Computed values

gas-phase reaction Ti(tBu)(OMe)3 → Ti(OMe)3 + tBu
functional: a collision-limit estimate on PBE0-D3(BJ)
remark: not checked against measurements
log10 of an upper bound on the high-pressure rate constant in s⁻¹ (200 °C): -0.1
log10 of an upper bound on the high-pressure rate constant in s⁻¹ (300 °C): 3.6
log10 of an upper bound on the high-pressure rate constant in s⁻¹ (400 °C): 6.1

regular Ge-Ge bond near the GeO₂/Ge(001) interface, 1.1 Å into the Ge from interface 1, total charge 0, reaction: Ge-Ge + HCl → Ge-Cl + H-Ge
functional: r2SCAN + harmonic transition-state theory
remark: one path at one site in one model; may include a change elsewhere in the stack; an end point may not be fully relaxed; only H's modes are counted; no tunnelling; not checked against measurements
kinetic isotope effect on the forward rate, hydrogen over deuterium (at 125 °C): 2.7
kinetic isotope effect on the forward rate, hydrogen over deuterium (at 400 °C): 1.9

ordered AlSb₀.₁₂₅As₀.₈₇₅ in #216, Nb at the Al position, an ordered alloy, on the 16e site with 4 As neighbours at a mean 2.48 Å
functional: r2SCAN with HSE06 band edges
lowest stable charge: 0.00 e

a 6-atom Mn cluster on β-Si3N4(10-10) with 4.5 NH2 and 4.5 NH per nm², lowest form found, unreacted with the surface
functional: rev-vdW-DF2
remark: the same calculation in r2SCAN+rVV10 missed its lab check; includes a change of depth between the clusters; its magnetic state differs between methods
energy to split into adsorbed clusters of 4 and 2 atoms: 3.59 eV